{"compound": "low-density amorphous InGaZnO4 (5.24 g/cm³)", "system": "Zn atom (neighbours O at 1.96, 1.97, 2.15 and 2.44 Å; H at 1.68 Å; nearest metal Zn at 2.50 Å; 1.68 Å from the defect) at interstitial H (charge -1; as H on metal; nearest metals Zn at 1.7 Å, Zn at 1.8 Å, Zn at 2.9 Å, In at 3.0 Å and Ga at 3.6 Å)", "method": "LAK ΔSCF on r2SCAN geometries", "remark": "not checked against measurements; a learned potential made the glass; usually not the lowest form at this charge; includes a lasting rearrangement of the glass; without the cell's charged background, about 0.2 eV higher per unit of positive charge", "core-level Zn 2p binding-energy shift (relative to its element's mean in the defect-free film) [eV]": 0.14}